Computed values

[r²SCAN] NiBiTe (space group No. 156): mean atomic volume = 24.2 Å³ per atom